{"compound": "LaPtAs", "space_group": "P63/mmc", "method": "mBEEF", "mean atomic volume [Å^3/atom]": 22.1}
{"compound": "Zn2HgAsI3", "space_group": "Pm", "method": "BEEF-vdW", "E_f [eV per atom]": -0.48}
{"compound": "Bi2SnO5", "space_group": "Cmc21", "method": "HSE06", "E_f [eV per atom]": -1.24}
{"compound": "V3C4", "space_group": "Immm", "system": "on the lattice of V3B4", "method": "HSE06", "min. optical phonon freq. at Γ (imag. as negative) [cm-1]": -72.40}
{"compound": "ordered Cd0.4Zn0.6O", "space_group": "R-3m", "method": "PBEsol", "mean atomic volume [Å^3/atom]": 11.0}
{"compound": "ordered Mg0.25Zn0.25Hg0.5S", "space_group": "Cm", "method": "r2SCAN", "S-wave velocity of the polycrystalline material [km/s]": 1.869, "Debye characteristic temperature from elastic data [K]": 218.8}
{"compound": "Sc4AsS4", "space_group": "I4/m", "method": "PBEsol", "E_f [eV per atom]": -1.84}
{"compound": "Ca3Cd2P4", "space_group": "C2/m", "method": "HSE06", "bulk elastic modulus [GPa]": 56}
{"compound": "ordered ZnYCuAs1.5P0.5", "space_group": "Cm", "system": "+2% biaxial strain parallel to (001)", "method": "r2SCAN", "remark": "without LO-TO splitting", "top zone-centre optical mode [cm-1]": 281}
{"compound": "RaPbSeO6", "space_group": "P312", "system": "on the lattice of RaPbTeO6", "method": "HSE06", "theoretical lowest direct bandgap [eV]": 2.431}
{"compound": "YCuSnSe3", "space_group": "Ama2", "method": "PBEsol", "average electron effective mass [m0]": 0.45}
{"compound": "HfZrVN2", "space_group": "R3m", "system": "cell parameters taken from HfZrNbN2", "method": "r2SCAN", "ab-plane electron-phonon resistivity at 300 K [μΩ-cm]": 90.34, "phonon-limited resistivity along the c axis at 300 K [μΩ-cm]": 36.27, "λ_ep": 0.833, "electron mean free path λ (300 K) [nm]": 2.385}